First-principles data

We ran HSE on RbMgAgTe₂ [#119] and found that its theoretical min. direct gap is 2.346 eV.

When MgZrN₂ [#166] (P = 5 GPa) is calculated with HSE, the theoretical min. direct gap is 3.088 eV.